First-principles data

formula & system & functional & remark & result \\
\hline
SiF2CH3* fragmentation step giving CH3* + SiF2* on an Mo(110) slab & - & harmonic transition-state theory on rev-vdW-DF2 & this method missed its lab check on barriers & log₁₀ of the forward rate constant k_f (s⁻¹) at 200 °C 6.9; log₁₀ of the forward rate constant k_f (s⁻¹) at 300 °C 7.8; log₁₀ of the forward rate constant k_f (s⁻¹) at 400 °C 8.5; log10(k_rev/s⁻¹) at 300 °C, per site at unit coverages 6.2 \\
reaction cyclo[C(CH2CH3)CH2CH2CHCH]* → EtCpH* + H* on Rh(211) & EtCpH: 1-ethylcyclopentadiene & harmonic transition-state theory on RPBE//rev-vdW-DF2 & - & log₁₀ of the forward rate constant k_f (s⁻¹) at 200 °C 10.4; log₁₀ of the forward rate constant k_f (s⁻¹) at 300 °C 10.8; log₁₀ of the forward rate constant k_f (s⁻¹) at 400 °C 11.1; log10(k_rev/s⁻¹) at 300 °C, per site at unit coverages 6.8 \\
loss of one H atom from adsorbed NH3 to the Ru(0001) surface, leaving NH2* and H* & - & harmonic transition-state theory on r2SCAN+rVV10//rev-vdW-DF2 & the same calculation in rev-vdW-DF2 missed its lab check on barriers & log₁₀ of the forward rate constant k_f (s⁻¹) at 200 °C 0.7; log₁₀ of the forward rate constant k_f (s⁻¹) at 300 °C 2.8; log₁₀ of the forward rate constant k_f (s⁻¹) at 400 °C 4.2; log10(k_rev/s⁻¹) at 300 °C, per site at unit coverages 0.5; log10 of the reaction probability per incident gas molecule at 300 °C -1.9 \\
step NH3* + Cl* → NH2* + HCl* on the Ni-terminated δ-Ni2Si(100) surface (axis setting b < a < c) & - & harmonic transition-state theory on RPBE//rev-vdW-DF2 & - & log10 of the site-normalized forward rate constant in s⁻¹ at unit coverages, 200 °C -2.5; log10 of the site-normalized forward rate constant in s⁻¹ at unit coverages, 300 °C 0.1; log10 of the site-normalized forward rate constant in s⁻¹ at unit coverages, 400 °C 1.9; log10(k_rev/s⁻¹) at 300 °C, per site at unit coverages 10.2 \\
dissociation of adsorbed AlH(CH3)2Br into adsorbed AlH(CH3)Br and CH3 on the Al-terminated Al3Ta(110) surface & - & harmonic transition-state theory on RPBE//rev-vdW-DF2 & the barrier may be too low, as DFT didn't follow the whole path & log₁₀ of the forward rate constant k_f (s⁻¹) at 200 °C 2.5; log₁₀ of the forward rate constant k_f (s⁻¹) at 300 °C 4.0; log₁₀ of the forward rate constant k_f (s⁻¹) at 400 °C 5.1; log10(k_rev/s⁻¹) at 300 °C, per site at unit coverages 1.7 \\
elementary step Ta(NH2)I4* → Ta(NH)I4* + H* on the N-terminated (10-11) surface of ε-phase TaN & - & harmonic transition-state theory on rev-vdW-DF2 & this method missed its lab check on barriers; the barrier may be far too high, as the path may not begin at the reactant's lowest pose & log₁₀ of the forward rate constant k_f (s⁻¹) at 200 °C 3.2; log₁₀ of the forward rate constant k_f (s⁻¹) at 300 °C 4.8; log₁₀ of the forward rate constant k_f (s⁻¹) at 400 °C 6.0; log10(k_rev/s⁻¹) at 300 °C, per site at unit coverages -4.8 \\
reaction NbCp(CO)2* → Nb(CO)2* + (Cp)* on Si-terminated NbSi2(10-12) & - & harmonic transition-state theory on rev-vdW-DF2 & this method missed its lab check on barriers; a much lower path may exist; DFT didn't follow the whole path & log₁₀ of the forward rate constant k_f (s⁻¹) at 200 °C -8.6; log₁₀ of the forward rate constant k_f (s⁻¹) at 300 °C -4.4; log₁₀ of the forward rate constant k_f (s⁻¹) at 400 °C -1.4; log10(k_rev/s⁻¹) at 300 °C, per site at unit coverages 2.3 \\
Ir(PF3)3* fragmentation step giving Ir(PF3)2* + PF3* on an Ir(111) slab & - & harmonic transition-state theory on RPBE//rev-vdW-DF2 & no saddle, as the path falls straight to the products & log₁₀ of the forward rate constant k_f (s⁻¹) at 200 °C 10.2; log₁₀ of the forward rate constant k_f (s⁻¹) at 300 °C 10.6; log₁₀ of the forward rate constant k_f (s⁻¹) at 400 °C 10.8; log10(k_rev/s⁻¹) at 300 °C, per site at unit coverages 7.1 \\
the reaction Al(Me-amd)Cl2* → AlCl2* + Me-amd* on Al/Sc-terminated Al3Sc(111) & Me-amd: N,N'-dimethylacetamidinate & harmonic transition-state theory on RPBE//rev-vdW-DF2 & a pose with a barely broken bond is lower & log₁₀ of the forward rate constant k_f (s⁻¹) at 200 °C 7.4; log₁₀ of the forward rate constant k_f (s⁻¹) at 300 °C 8.2; log₁₀ of the forward rate constant k_f (s⁻¹) at 400 °C 8.8 \\
the reaction SiH3N(CH3)2* → SiH2N(CH3)2* + H* on Si-terminated hexagonal MoSi2(10-11) & - & harmonic transition-state theory on rev-vdW-DF2 & this method missed its lab check on barriers & log₁₀ of the forward rate constant k_f (s⁻¹) at 200 °C 6.1; log₁₀ of the forward rate constant k_f (s⁻¹) at 300 °C 7.0; log₁₀ of the forward rate constant k_f (s⁻¹) at 400 °C 7.6; log10 of the reaction probability per incident gas molecule at 300 °C -4.9 \\
the reaction SiH2N(C(CH3)(NCH(CH3)2))(CH(CH3)2)* → iPr-amd* + SiH2* on Co/Si-terminated CoSi2(110) & iPr-amd: N,N'-diisopropylacetamidinate & harmonic transition-state theory on optB88-vdW//rev-vdW-DF2 & the same calculation in rev-vdW-DF2 missed its lab check on barriers; the barrier may be too low, as DFT didn't follow the whole path & log₁₀ of the forward rate constant k_f (s⁻¹) at 200 °C 7.9; log₁₀ of the forward rate constant k_f (s⁻¹) at 300 °C 8.9; log₁₀ of the forward rate constant k_f (s⁻¹) at 400 °C 9.5; log10(k_rev/s⁻¹) at 300 °C, per site at unit coverages 6.5 \\
reaction Mo((CH3)3CNH)N* → Mo((CH3)3CN)N* + H* on Mo/N-terminated β-Mo2N(001) & - & harmonic transition-state theory on r2SCAN+rVV10//rev-vdW-DF2 & the same calculation in rev-vdW-DF2 missed its lab check on barriers & log₁₀ of the forward rate constant k_f (s⁻¹) at 200 °C 2.9; log₁₀ of the forward rate constant k_f (s⁻¹) at 300 °C 4.7; log₁₀ of the forward rate constant k_f (s⁻¹) at 400 °C 5.9 \\
the reaction SiH3SiH2SiH2* → SiH3SiH2* + SiH2* on Ru/Si-terminated CsCl-type RuSi(110) & - & harmonic transition-state theory on optB88-vdW//rev-vdW-DF2 & the same calculation in rev-vdW-DF2 missed its lab check on barriers; an adsorbate has partly split; the barrier may be too low, as DFT didn't follow the whole path & log₁₀ of the forward rate constant k_f (s⁻¹) at 200 °C 5.1; log₁₀ of the forward rate constant k_f (s⁻¹) at 300 °C 6.5; log₁₀ of the forward rate constant k_f (s⁻¹) at 400 °C 7.5 \\
CHNH2(ads) → CNH2(ads) + H(ads) on Al-terminated RuAl(100) & - & harmonic transition-state theory on rev-vdW-DF2 & this method missed its lab check on barriers & log₁₀ of the forward rate constant k_f (s⁻¹) at 200 °C 3.1; log₁₀ of the forward rate constant k_f (s⁻¹) at 300 °C 4.9; log₁₀ of the forward rate constant k_f (s⁻¹) at 400 °C 6.1; log10(k_rev/s⁻¹) at 300 °C, per site at unit coverages 8.8 \\
the reaction AlH2(Cp)* → AlH(Cp)* + H* on Al/Ir-terminated IrAl(110) & - & harmonic transition-state theory on r2SCAN+rVV10//rev-vdW-DF2 & the same calculation in rev-vdW-DF2 missed its lab check on barriers; a bond is so stretched that an adsorbate may be little more than its pieces; the saddle has no imaginary mode on a rigid slab & log₁₀ of the forward rate constant k_f (s⁻¹) at 200 °C 10.8; log₁₀ of the forward rate constant k_f (s⁻¹) at 300 °C 11.2; log₁₀ of the forward rate constant k_f (s⁻¹) at 400 °C 11.5 \\
reaction TiBr* + H* → Ti* + HBr* on Si-terminated C54-TiSi2(111) & - & harmonic transition-state theory on optB88-vdW//rev-vdW-DF2 & the same calculation in rev-vdW-DF2 missed its lab check on barriers & log10 of the site-normalized forward rate constant in s⁻¹ at unit coverages, 200 °C -10.4; log10 of the site-normalized forward rate constant in s⁻¹ at unit coverages, 300 °C -6.3; log10 of the site-normalized forward rate constant in s⁻¹ at unit coverages, 400 °C -3.4; log10(k_rev/s⁻¹) at 300 °C, per site at unit coverages 12.5 \\